β-Si3N4(0001) surface with initial F and NH coverages of 6.0 and 6.0 nm⁻², respectively, after uptake of 5.3 HF per nm², 1.50 nm² supercell
functional: HSE06//r2SCAN+rVV10
remark: a rebuilt layer, which a real surface needn't reach
vacuum-level shift ΔE_vac from the unmodified surface, with the slab-interior potential as reference: -0.20 eV

initially bare anatase TiO2(101), after replacing 2.6 O per nm² by S, 1.16 nm² supercell
functional: rev-vdW-DF2//r2SCAN+rVV10
vacuum-level shift ΔE_vac from the unmodified surface, with the slab-interior potential as reference: 0.36 eV

initially bare m-HfO2(-111) after adsorption of 5.3 HCl/nm², 1.31 nm² supercell
functional: HSE06//r2SCAN+rVV10
remark: a rebuilt layer, which a real surface needn't reach
vacuum-level shift ΔE_vac from the unmodified surface, with the slab-interior potential as reference: 0.71 eV

OH/H2O-terminated GaN(0001) (3:1, one ligand on every top Ga) after HCl adsorption at 3.8 nm⁻², 1.05 nm² supercell
functional: rev-vdW-DF2//r2SCAN+rVV10
remark: a rebuilt layer, which a real surface needn't reach; the polar slab has an unscreened field; the starting surface has a lower form
vacuum-level shift ΔE_vac from the unmodified surface, with the slab-interior potential as reference: 1.49 eV

Si0.5Ge0.5(100)(2×1) with one H per dimer atom, after H-to-I exchange of 4.9 H/nm², 1.23 nm² supercell
functional: HSE06//r2SCAN+rVV10
remark: one random arrangement of the alloy; r2SCAN+rVV10 missed its lab check on level shifts
vacuum-level shift ΔE_vac from the unmodified surface, with the slab-interior potential as reference: 0.79 eV

1L-MoS2 after S → 2 O exchange at 5.7 S sites per nm², 1.40 nm² supercell
functional: r2SCAN+rVV10
remark: a rebuilt layer, which a real surface needn't reach
vacuum-level shift ΔE_vac from the unmodified surface, with the slab-interior potential as reference: 1.76 eV

(0001) face of α-quartz (SiO2), originally adsorbate-free and capped by Si-O-Si bridges, with 7.0 × 10¹⁴ O atoms/cm² each replaced by 2 F, 1.44 nm² supercell
functional: r2SCAN+rVV10
remark: a rebuilt layer, which a real surface needn't reach
vacuum-level shift ΔE_vac from the unmodified surface, with the slab-interior potential as reference: 0.62 eV

Si(111) terminated with 1 ML H (one per top Si atom) and loaded with 3.5 HCl/nm², 1.15 nm² supercell
functional: RPBE//r2SCAN+rVV10
remark: a rebuilt layer, which a real surface needn't reach; r2SCAN+rVV10 missed its lab check on level shifts
vacuum-level shift ΔE_vac from the unmodified surface, with the slab-interior potential as reference: 0.44 eV